Computed values

| Crystal | Space group | Case | Theory | Mean density of states in a window of roughly ±0.4 eV centred on E$_{F}$ [states/eV per atom] |
|---|---|---|---|---|
| HfRh$_{4}$Zn$_{2}$Si | No. 123 | Ge incorporated on the Si sublattice (GeSi), 1 out of 4 | r²SCAN | 0.235 |